GeSi3C4 (Pmm2) | PET-MAD-S 1.6 (machine-learned potential) | volume 10.7 Å³ per atom
Ga5P2As2Sb (I-4m2) | PET-OMAD-S (machine-learned potential) (remark: without LO-TO splitting) | highest Γ-point phonon frequency 341 cm⁻¹